Simulation summary

When B_S in free-standing monolayer 2H-MoS2 is calculated with HSE06 (remark: not checked against measurements), the formation energy when neutral (from α-B and α-S) is 4.11 eV.